ZnRbP [P-6m2, #187]; DFT-PBEsol; E_f: -0.41 eV/atom
wurtzite-stannite SnZnCu2Se4; rSCAN (remark: doubtful: it includes the strain energy of another functional's geometry); E_f: -0.47 eV/atom; vs experimental value: SnZnCu2Se4 (I-4): formation enthalpy = -391.91 kJ/mol (298 K, calorimetry from elements)